Task: estimate the r2SCAN+rVV10 result for the band of the bend of OH bonded to Si (the highest in wavenumber of 3 such; one mode per cell) at the reacting site before the step Zr-O-H* + HfCl4 → Zr-O-HfCl3* + HCl (earlier: ZrCl4 binds at O-H and loses Cl as HCl, then H2O replaces the grafted group's Cl with OH, releasing HCl (three times)) on α-cristobalite SiO2(101) surface with 4.9 single silanol groups per nm² (slab model with a cell area of 1.6 nm²) (remark: not checked against measurements).
Answer: infrared intensity (per cell, field normal to the surface) 38 km/mol